First-principles data

| formula | space group | case | functional | remark | result |
|---|---|---|---|---|---|
| beta-CdP$_{2}$ | P4$_{3}$2$_{1}$2 | substitutional Cr on the P site | r2SCAN, against HSE06's band edges | - | donor ionization energy 1.06 eV; acceptor ionization energy 1.08 eV; deepest defect level measured from the nearest band edge 1.06 eV; peak emission energy E$_{em}$ of the defect 0.87 eV; classical energy barrier to non-radiative capture at the defect 0.56 eV |
| HfO$_{4}$Zr | P2$_{1}$/c | substitutional Ti on the Hf site | r2SCAN, against HSE06's band edges | - | donor ionization energy 4.77 eV; acceptor ionization energy 3.82 eV; deepest defect level measured from the nearest band edge 1.55 eV |
| La$_{6}$O$_{12}$W | R-3 | Ag interstitial defect | r2SCAN, against HSE06's band edges | - | donor ionization energy 0.97 eV; deepest defect level measured from the nearest band edge 1.50 eV |
| PtS | P4$_{2}$/m | H interstitial defect | a hydrogen-like model (on r2SCAN's band mass) | a hydrogen-like estimate | donor ionization energy 0.04 eV; deepest defect level measured from the nearest band edge 0.04 eV |
| Ag2Ga2SeS3 | C2 | V on Ga's site | r2SCAN, against HSE06's band edges | - | donor ionization energy 1.41 eV; deepest defect level measured from the nearest band edge 0.62 eV; peak emission energy E$_{em}$ of the defect 1.20 eV; classical energy barrier to non-radiative capture at the defect 1.79 eV |
| BaO$_{12}$Sr$_{3}$Ti$_{4}$ | I4mm | substitutional Sc on the Ti site | r2SCAN, against HSE06's band edges | - | donor ionization energy 3.17 eV; acceptor ionization energy 0.20 eV; deepest defect level measured from the nearest band edge 0.20 eV; peak emission energy E$_{em}$ of the defect 2.29 eV; classical energy barrier to non-radiative capture at the defect 1.54 eV |
| AgPS | Pnma | Cl interstitial defect | r2SCAN, against HSE06's band edges | - | donor ionization energy 0.40 eV; acceptor ionization energy 0.49 eV; deepest defect level measured from the nearest band edge 0.40 eV |
| AsS$_{6}$Sb$_{3}$ | Pmc2$_{1}$ | substitutional Ta on the Sb site | r2SCAN+rVV10, against HSE06's band edges | - | donor ionization energy 0.33 eV; acceptor ionization energy 1.12 eV |
| arsenopyrite-type IrN$_{2}$ | - | Al interstitial defect | a hydrogen-like model (on r2SCAN's band mass) | a hydrogen-like estimate | donor ionization energy 0.07 eV |
| CdMgSe$_{4}$Zn$_{2}$ | I-42m | Li interstitial defect | a hydrogen-like model (on r2SCAN+rVV10's band mass) | a hydrogen-like estimate | donor ionization energy 0.03 eV; deepest defect level measured from the nearest band edge 0.03 eV |
| Cd$_{2}$HgO$_{3}$ | R-3m | substitutional Na on the Cd site | r2SCAN, against HSE06's band edges | - | donor ionization energy 1.19 eV |
| PtS$_{2}$ | P-3m1 | Li interstitial defect | a hydrogen-like model (on r2SCAN+rVV10's band mass) | a hydrogen-like estimate | donor ionization energy 0.02 eV; deepest defect level measured from the nearest band edge 0.02 eV |
| O$_{6}$Sn$_{2}$Zr | P-31m | S interstitial defect | r2SCAN, against HSE06's band edges | - | donor ionization energy 1.66 eV; acceptor ionization energy 3.68 eV; deepest defect level measured from the nearest band edge 1.79 eV |
| AlS | R3m | interstitial Br | r2SCAN+rVV10, against HSE06's band edges | - | donor ionization energy 0.16 eV; acceptor ionization energy 2.05 eV; deepest defect level measured from the nearest band edge 0.16 eV |
| Ba2CaO3 | P-3m1 | interstitial Mg | a hydrogen-like model (on r2SCAN's band mass) | a hydrogen-like estimate | donor ionization energy 0.01 eV; deepest defect level measured from the nearest band edge 0.02 eV |
| AgCu$_{2}$SbSe$_{4}$ | I-42m | Ni interstitial defect | r2SCAN, against HSE06's band edges | - | donor ionization energy 0.04 eV; deepest defect level measured from the nearest band edge 0.04 eV |
| β-FeP$_{4}$ | - | N interstitial defect | r2SCAN, against HSE06's band edges | - | donor ionization energy 0.83 eV; acceptor ionization energy 0.90 eV; deepest defect level measured from the nearest band edge 0.83 eV |
| sillenite-type Bi$_{12}$GeO$_{20}$ | - | Na interstitial defect | r2SCAN, against HSE06's band edges | - | donor ionization energy 0.06 eV; deepest defect level measured from the nearest band edge 0.06 eV |
| BiO$_{6}$Y$_{3}$ | R-3 | substitutional Ta on the Y site | r2SCAN, against HSE06's band edges | - | donor ionization energy 1.42 eV; acceptor ionization energy 2.42 eV; deepest defect level measured from the nearest band edge 1.42 eV |
| N6S5 | C2/c | interstitial Li | r2SCAN+rVV10, against HSE06's band edges | relaxed again to a volume 9% smaller than its try's | donor ionization energy 1.00 eV; deepest defect level measured from the nearest band edge 1.00 eV |
| α-N$_{4}$Si$_{3}$ | - | substitutional Cr on the Si site | r2SCAN, against HSE06's band edges | - | donor ionization energy 5.25 eV; acceptor ionization energy 3.37 eV; deepest defect level measured from the nearest band edge 2.76 eV; peak emission energy E$_{em}$ of the defect 2.55 eV; classical energy barrier to non-radiative capture at the defect 1.98 eV |
| AgCuHgSiSe4 | I-4 | Rh on Si's site | r2SCAN, against HSE06's band edges | - | donor ionization energy 0.11 eV; deepest defect level measured from the nearest band edge 0.11 eV |
| O$_{16}$Sn$_{7}$Ti | Immm | substitutional vanadium on the Sn site | r2SCAN, against HSE06's band edges | - | donor ionization energy 1.60 eV; deepest defect level measured from the nearest band edge 1.60 eV; acceptor ionization energy 2.93 eV |
| Ga$_{7}$N$_{8}$Sc | Cm | Fe interstitial defect | r2SCAN, against HSE06's band edges | - | donor ionization energy 0.17 eV; deepest defect level measured from the nearest band edge 1.26 eV |